Simulation summary

Mn replacing Al at the coincidence interface between Al3Sc(111) and Ti(0001), lowest-energy site, 1 solute atom per 0.87 nm², 1:4 coincidence of surface unit cells, 0° in-plane rotation, Ti strained by -1.6% and -1.6%; r2SCAN (remark: an idealized interface, with no sites tried inside the Ti); smallest Mn-Al spacing around the Mn solute: 2.82 Å; smallest Mn-Sc spacing around the Mn solute: 2.84 Å; on-site moment of the Mn solute by Hirshfeld population analysis: 3.77 μB; atomic volume of the Mn solute (Voronoi): 16.8 Å³
substitution of Si by Ru at the coincidence interface formed by the Si-terminated (111) surface of CoSi2 and the (0001) surface of β-Si3N4, Si replaced by a solute atom 0.7 Å from the interface, coverage one solute per 0.49 nm², 4 and 1 surface cells matched, relative rotation 0°, Si3N4 strained -1.2% and -1.2%; r2SCAN (remark: not checked against measurements; an idealized interface, with no sites tried inside the Si3N4; depends on the coverage, as the cell is narrow); segregation energy relative to a substitutional site in bulk CoSi2 (negative = favorable segregation): 0.68 eV
near-interface O vacancy in Si4O5N2/Si(001), 4.7 Å into the amorphous Si4O5N2 from interface 1, total charge 0, reaction: among the atoms of Si-Si + HF, a step that breaks F-H and forms Si-H and Si-F; HSE06 (remark: one path at one site in one model; the start is hardly a minimum; the reactants have a lower arrangement; not checked against measurements); EIS − E(site⁰) − E(HF, gas): 0.43 eV
MoO2Br2* → MoOBr2* + O* on Mo(321) precovered with 7.2 CO/nm², supercell area of 1.11 nm²; harmonic transition-state theory on r2SCAN+rVV10//rev-vdW-DF2 (remark: the same calculation in rev-vdW-DF2 missed its lab check on clean surfaces' barriers; the layer rearranges into a higher form than its reference, and a lower one may exist; it may split as it lands; may be too fast, as any rise to the separated fragments isn't counted); base-10 logarithm of the forward reaction rate constant in s⁻¹ at 200 °C: 8.1; base-10 logarithm of the forward reaction rate constant in s⁻¹ at 300 °C: 8.9; base-10 logarithm of the forward reaction rate constant in s⁻¹ at 400 °C: 9.6
wurtzite GaN in P63mc, Cd on Ga's site next to In on Ga's site, charge +1, spin 1, about C1 symmetry, nucleus: N with 3 Ga at 1.93 to 1.95 Å and 1 Cd at 2.20 Å, 3.54 Å from the atom with the most spin; HSE06; smallest-magnitude principal value of the ¹⁴N hyperfine tensor: -2.01 MHz; ¹⁴N A-tensor eigenvalue of intermediate magnitude: -3.27 MHz; ¹⁴N HFC tensor principal value of greatest magnitude: 26.8 MHz; core polarisation term of the ¹⁴N isotropic HFCC: -10.7 MHz
hydroxylated anatase TiO2(001), with 4.7 terminal OH per nm², I atom (in I2Ti; bonded to Ti; accepting an H bond from O; one of 2 alike) of the adsorbed product of the step O-H* + O-TiI3* → (O)2TiI2* + HI (earlier: TiI4 binds at O-H and loses I as HI), coverage 0.78 per nm²; r2SCAN on r2SCAN+rVV10 geometries (remark: the real surface's full reconstruction is left out; the product may have lower forms); ground-state q_Bader(I): -0.47 e; Bader charge of I with the core hole (hole charge included): 0.16 e; adsorbate Bader electron gain in the core-hole state (overstates charge transfer): 0.26
m-zirconium oxide, complex of zirconium-site lanthanum and a hydrogen interstitial defect, charge -1, spin 1/2, about C1 symmetry, nucleus: Zr with 7 O at 2.14 to 2.23 Å and 1 H at 2.37 Å, with the most spin; DD-PBE0 on HSE06 geometries (remark: this charge is never the stable one); Voronoi spin population of the atom: 0.371 electrons
the reaction Si2Cl6* → SiCl2SiCl3* + Cl* on Si-terminated Mo5Si3(110); RPBE//rev-vdW-DF2 (remark: the reactant is unbound in this method, so this means little); activation energy from the adsorbed reactant: 0.75 eV
IrF6 on the (211) surface of iridium precovered with 3.7 boron atoms per nm², supercell area of 1.09 nm²; rev-vdW-DF2; shortest iridium-iridium bond from adsorbate to surface: 2.78 Å; minimum adsorbate–surface F–Ir distance: 2.09 Å; minimum adsorbate–surface F–B distance: 1.41 Å; longest intra-adsorbate Ir-F bond length: 2.22 Å
Y-Ta co-doped Pbcn HfO2 (6.25 cat.% Y, 6.25 cat.% Ta), lattice-matched to the polar phase's (001) plane under -2% biaxial strain, own minimum-energy orientation, cation disorder from a single Hf28Y2Ta2O64 SQS; HSE06 on r2SCAN+rVV10 geometries (remark: not checked against measurements); calculated E_gap (counting any defect levels): 5.94 eV
reaction RhCl(PF3)2* + Al* → Rh(PF3)2* + AlCl* on Rh(111) precovered with 11.4 Al per nm², supercell area of 1.57 nm²; rev-vdW-DF2 (remark: this method missed its lab check on clean surfaces' barriers; the surface itself rearranges; the layer rearranges into a lower form than its reference; an adsorbed state may be short-lived; it may split as it lands; the layer has a lower arrangement that the search missed; the layer rearranges into a higher form than its reference, and a lower one may exist; the search may have missed a lower arrangement of the layer; no saddle, as the path falls straight to the products); ΔE_max of the proposed path vs. separately adsorbed reactants: 0.17 eV
zinc-blende GaAs in F-43m, Pd on Ga's site, charge 0, spin 3/2, about Td symmetry, nucleus: Ga with 4 As at 2.45 Å, 6.94 Å from the atom with the most spin, mean of 12 alike; PBEsol on HSE06 geometries (remark: the ground state is unsure); Voronoi spin population of the atom: 0.001 electrons
Al7InN8 in #8, aluminum-site sodium, chemically ordered alloy, 2a site, 4 N neighbors, mean bond length 1.91 Å; HSE06 (remark: the host's gap may be too narrow); E(0/+) - E_VBM: 0.51 eV; E_CBM - E(0/+): 4.03 eV; E(-/0) - E_VBM: 1.10 eV; E_CBM - E(-/0): 3.44 eV
(2×1)-reconstructed Ge(100) surface with each dimer atom capped by a single H, etch step (*Ge)2GeBr2 + HBr(g) → (*Ge)GeBr3 + *GeH (HBr breaking the Ge-Ge back bond; once the site has reacted with 1 HBr), cell area 1.28 nm²; r2SCAN+rVV10; change in perpendicular dipole moment per cell from the starting surface to the end of the step (positive towards the vacuum, any evolved gas removed): -0.15 e Å
NbAl3 in I4/mmm, Ru migration by the vacancy mechanism, starting from Ru on Al's site and a vacancy of Al, whose lowest pair has Ru moved to Nb's site; PBEsol on r2SCAN geometries (remark: not checked against measurements; activation energies built on it missed their lab check); activation energy for migration within the (001) plane: 1.05 eV; upper bound on the barrier to 3D long-range migration, Em: 1.64 eV; peak energy of the highest impurity–vacancy exchange step, measured from the most strongly bound impurity–vacancy pair: 1.05 eV
amorphous InGaZnO4, one Kr atom, at one cell's lowest site, centred 1.67 Å from the nearest atom of the undisturbed glass, closest contact Kr to O 2.75 Å; r2SCAN+rVV10 (remark: not checked against measurements; a learned potential made the glass; bonds of the glass change; the energy may include a settling of the glass); E(host + dissolved gas) − E(host) − E(free gas): 1.59 eV; zero-point energy correction to the solution energy: 0.03 eV
low-cristobalite SiO2(101) surface with 4.9 F per 100 Å², etch step (*O)2SiF2 + HF(g) + NH3(g) → (*O)SiF3 + *OH + NH3(g) (HF breaking the Si-O back bond, with NH3 as the proton's relay; once the site has reacted with 1 HF), cell area 1.63 nm²; HSE06-D3(BJ)//r2SCAN+rVV10 (remark: r2SCAN+rVV10 missed its lab check on barriers; a barrierless path may exist; a higher saddle may lie on the way; the saddle covers only a later part of the step); ΔE‡ relative to the initial state of the path: 0.14 eV; transition-state energy relative to the separated reactants: -0.93 eV; largest forward energy span between any two states of the reaction profile, including desorption: 0.86 eV
reaction [Co(H2O)6]³⁺ + C5H7O2⁻ ⇌ [Co(C5H7O2)(H2O)4]²⁺ + 2 H2O in aqueous solution, ligand, in any protonation state: acetylacetonate; ωB97M-V/SMD//B3LYP-D4 with 12 explicit outer waters plus a DLPNO-CCSD(T) correction found without them (remark: the same calculation in ωB97M-V/SMD missed its lab check; the method's mean absolute error on like measurements is 2.3 log units); log K for binding at 25 °C: 20.8
W(110)/m-HfO2(010)/W(110) (+5.6 O/nm²), Hf atom (bonded to 6 O at 2.05 to 2.18 Å and 1 H at 2.21 Å; bonded to the added H; 2.8 Å into the monoclinic HfO2(010) from the electrode's outer plane) at H on O's site (1.8 Å into the monoclinic HfO2(010) from the electrode's outer plane) in a stack; LAK ΔSCF on r2SCAN geometries (remark: atoms' shifts narrowly missed their lab check; one small model of the interface; includes a wider rearrangement of the stack; a final state screened by an electron from the metal, up to 1 eV under the poorly screened one; the oxide's binding energies are probably too high); Fermi-referenced Hf 4f binding energy of the solid minus the vacuum-referenced value for HfF4 gas: -8.94 eV
gas-phase dissociative ionization e⁻ + MnCp(CO)(NCMe) → Mn(CO)(NCMe)⁺ (rearranged) + Cp + 2 e⁻, NCMe: acetonitrile; B2GP-PLYP-D3(BJ)//ωB97X-D3(BJ) (remark: not checked against measurements; a ground state's spin is unsure; spin-contaminated); thermodynamic threshold (T = 0 K): 8.48 eV
β-phase Si3N4 (0001) surface functionalized with NH2 at 6.0 groups/nm² and NH at 6.0 groups/nm², etch step (*N)2(*NH)Ge(NH2) + HCl(g) → (*N)2(*NH)GeCl + NH3(g) (HCl replacing NH2; Ge in place of the reacting Si atom), cell area 1.50 nm²; transition-state theory on rev-vdW-DF2//r2SCAN+rVV10 (remark: r2SCAN+rVV10 missed its lab check on barriers; a higher saddle may lie on the way; the saddle covers only a later part of the step); log₁₀ of the barrier-crossing rate (s⁻¹ per free site) from the gas phase at 250 °C and 1 Torr: -0.6; log₁₀ of the barrier-crossing rate (s⁻¹ per free site) from the gas phase at 600 °C and 1 Torr: 0.7
substitutional H on an O site in amorphous gallium tin oxide (Ga/Sn = 1/1), 6 potential electron traps sampled, Fermi level at the conduction band bottom; HSE06 (relaxed in HSE06) (remark: a learned potential made the glass; not checked against measurements); site fraction with stable q = +1: 100 %
wurtzite-type AlN containing Zr at 6.25% of cation sites and charge-balancing cation vacancies at 2.08% of cation sites, (0001) film biaxially strained by -1%, one Al44Zr3N48 SQS, P reversal in 48 f.u., lowest path found, path unconstrained; HSE06 on r2SCAN+rVV10 geometries; calculated E_gap (at the transition state): 3.55 eV
monoclinic gallia, gallium-site barium, tetrahedrally coordinated Ga site, charge state -1, free-carrier scattering neglected, defect concentration 1 × 10²⁰ cm⁻³, directionally averaged; HSE06 (partly with r2SCAN force constants) + T-matrix and Boltzmann transport (remark: the same calculation in r2SCAN missed its lab check on dopants that give free carriers; the defect's scattering is probably a little low); lattice contribution to the thermal conductivity at 200 K: 13.4 W/mK; lattice contribution to the thermal conductivity at 400 K: 7.81 W/mK; lattice contribution to the thermal conductivity at 600 K: 5.70 W/mK
clean W(110) surface, Cl atom (bonded to Si) of intact adsorbed SiH2Cl2, adsorbate coverage of 0.88 per nm²; RPBE ΔSCF on r2SCAN+rVV10 geometries (remark: not checked against measurements; at best metastable, as a reacted form is lower); Cl 2p3/2 binding energy shift relative to Cl bonded to Si in gas-phase SiH2Cl2 (work function of the adsorbate-free surface added): -2.58 eV
gas-phase DEA pathway from Sc(NCO)3 to the fragment anion NCO⁻ and its neutral counterpart Sc(NCO)2; CCSD(T)//ωB97X-D3(BJ) (remark: not checked against measurements); thermodynamic threshold (T = 0 K): 1.85 eV
aqueous cleavage of the Ge-H bond of GeH3-H by OH⁻ with N(CH3)4⁺, extra explicit H2O: 3, etchant: 1 mol/L, preassociated, mechanism: associative; LC-ωPBE-D3(BJ)/SMD//B3LYP-D4 (remark: this method missed its lab check; rough, as its top isn't a saddle; ωB97M-V's barriers for Ge and SiGe are far above those from measured etch rates); largest free energy barrier at 25 °C measured from the reactants or any preceding minimum: 119.6 kJ mol⁻¹; log₁₀(k_TST/s⁻¹) per bond (25 °C, [preassociated etchant] = 1 M): -8.2
reaction Ir(cyclo[CCHCHCHCH])* → Ir* + cyclo[CCHCHCHCH]* on Al/Ir-terminated IrAl(110) precovered with 4.9 AlCl per nm², supercell area of 1.02 nm²; rev-vdW-DF2 (remark: this method puts whole depositions too far uphill; the layer rearranges into a higher form than its reference, and a lower one may exist; an adsorbed state may be short-lived); reaction energy for separately adsorbed reactants and products: 0.87 eV
monoclinic hafnium dioxide, complex of hafnium-site yttrium and a copper interstitial defect, ground-state configuration in each charge state; DD-r2SCAN (remark: not checked against measurements); V_rel (q = +1, EF = VBM): 13.5 Å³; relaxation volume ΔV_rel of the +1 charge state, Fermi energy at the conduction band edge: 14.7 Å³
the reaction Si3H8* → SiH3SiHSiH3* + H* on Si-terminated tetragonal MoSi2(112) precovered with 1.8 C6H6 per nm², 1.65 nm² cell; RPBE//rev-vdW-DF2 (remark: not checked against measurements; an adsorbed state may be short-lived); reaction energy for separately adsorbed reactants and products: -0.58 eV
H-covered AlN(0001), reaction AlCH3(g) → AlCH3* (adsorption of a growth species), H on three top atoms in four, 1.00 nm² cell; ωB97M-V//r2SCAN+rVV10 (remark: not checked against measurements); adsorption energy E(surface + adsorbate) − E(surface) − E(free adsorbate): -2.99 eV
Si(100)-(2×1):H,OH (one of each per dimer, OH at the same end of every dimer in a row), band of the O-H stretch of OH bonded to Hf and Si (one mode per cell) at the reacting site before the step O-H* + O-HfCl3* → (O)2HfCl2* + HCl (earlier: HfCl4 binds at O-H and loses Cl as HCl), 1.2 nm² surface cell; PBEsol; average interatomic distance in the bonds that stretch: 0.984 Å